First-principles data

Compound	Symmetry	System	measured	Method	Remark	Result
Ca2SnO4	I4/mmm	-	-	MGGAC	-	hole effective mass (harmonic mean over directions) 1.323 m_0
PdCo3Fe	P1, No. 1	Cm-type ordering	-	PBEsol+DMFT	-	largest paramagnetic-state d-shell local moment at long times 2.097 μB; max. d-shell μ_inst 2.535 μB
W2TiVO8	Cmmm	-	-	LDA+U	not the ground state	DOS within ~0.4 eV of E_F 0.275 states/eV per atom; spin polarization ratio near the Fermi energy 1.40 %; largest atomic spin magnetic moment 1.918 μB
alpha-MoB2	P6/mmm	-	MoB2 (phase not stated): Debye temperature 534 K (calorimetric, low temperature, acoustic modes only convention, low-temperature heat capacity)	DFT-PBEsol	-	θ_D^el 761.0 K
TaLiO2	P3m1, No. 156	P3m1-ordered, unlike-pair fraction 25%	-	MVS	-	DOS within ~0.4 eV of E_F 0.259 states/eV per atom
NbWS5	P21/m	on the lattice of NbWSe5	-	DFT (LDA)	-	calculated bandgap 0.00 eV
InCuTe2	R3m, No. 160	-	-	DFT-HSE06	-	DOS within ~0.2 eV of E_F 0.022 states/eV per atom
BiBa2Sb3Se8	Cm, No. 8	-	-	rSCAN	-	effective mass of electrons 0.23 m_0
NbCuO3	P21/c, No. 14	(001) plane strained biaxially by +2%, remaining dimensions unchanged	-	GW (G0W0@r²SCAN)	-	lowest photon energy hν with α ≥ 10 μm⁻¹ 1.830 eV; optical reflectivity at a wavelength of 589 nm 33.66 %; refractive index n (λ = 589 nm) 3.520; k (589 nm) 0.890; refractive index n (λ = 193 nm) 2.234; k (193 nm) 1.473
Ba3CaHf2O8	P-3m1	-	-	M05-2X	-	calculated min. direct gap 8.133 eV
Ga6Zr	Fm-3m, No. 225	-	-	OFR2	-	DOS within ~0.2 eV of E_F 0.450 states/eV per atom
C6H4S4	P-1, No. 2	pressurized to 1 GPa	-	MGGAC	-	hole effective mass (harmonic mean over directions) 2.107 m_0
IrO2	Pa-3, No. 205	-1.5% (001) biaxial strain	unstrained IrO2 (P42/mnm): density 11.7 g/cm³	DFT-r2SCAN	-	D_calc 12.84 g cm⁻³; nearest-neighbor distance averaged over all atoms 1.991 Å; minimum first-shell distance around Ir 1.991 Å; longest Ir–neighbour distance in the first coordination sphere 2.003 Å; strain perpendicular to the (001) plane 1.475 %
ZnCd7S7Se	R3m, No. 160	-	-	DFT-PBEsol	-	atomic volume 24.5 A^3/atom
Ti5Ni4Pt	P4/mmm	-	-	PET-OMat-S (machine-learned potential)	-	compression modulus 151 GPa
Nb2MnS4Se2	P3m1, No. 156	alternating spin-up and spin-down (10-10) planes	-	DFT-HSE06	-	calculated bandgap 0.00 eV
ordered InBr0.8I0.2	C2/m, No. 12	-	-	DFT-r2SCAN	doubtful	hole effective mass (harmonic mean over directions) 0.304 m_0
Ag5ZrLu4	P4/mmm, No. 123	-	-	r²SCAN+SOC	-	DOS within ~0.2 eV of E_F 0.756 states/eV per atom
Al2CoIr	P4/mmm, No. 123	using the IrCoGa2 cell parameters	-	rSCAN	-	DOS within ~0.2 eV of E_F 0.257 states/eV per atom; avg. Fermi velocity v_F 5.798 10⁵ m/s; spin polarization ratio near the Fermi energy 44.17 %; largest atomic spin magnetic moment 0.681 μB
Pb3Cd4S6Se	R3m, No. 160	using the Cd4Hg3S6Se cell parameters	-	DFT-PBEsol	-	calculated bandgap 0.66 eV
ordered Ta1.5Nb0.5Si	Cmcm, No. 63	-	-	DFT-r2SCAN	-	D_calc 11.89 g cm⁻³; nearest-neighbor distance averaged over all atoms 2.601 Å; a 5.070 Å; b 8.732 Å; unit cell dimension c 8.727 Å; ⟨d⟩ from the Ta site to its 15 NNs 3.021 Å
RhCsS2	R3m, No. 160	-	-	BEEF-vdW	-	atomic volume 23.3 A^3/atom
Cu4Ca4TeSSe4	P-1, No. 2	-	-	DFT-PBEsol	-	calculated min. direct gap 0.901 eV
Zr2Pr2O5S2	I4/mmm, No. 139	pressurized to 7.5 GPa	-	DFT-r2SCAN	doubtful: the cell isn't fully relaxed	calculated bandgap 0.09 eV